HSE06 ΔSCF run on pseudomorphic Si0.5Ge0.5 on Si(001), Ge atom (bonded to 3 Si at 2.40 to 2.54 Å; 2.1 Å from the defect's centre; 2.1 Å into the Si0.5Ge0.5 from the interface) at a Si vacancy (charge 0; 0.7 Å into the Si0.5Ge0.5 from the interface) in a stack (remark: atoms' shifts narrowly missed their lab check; one small model of the interface) finished: Ge 2p XPS chemical shift relative to the average binding energy inside defect-free Si0.5Ge0.5 = -0.10 eV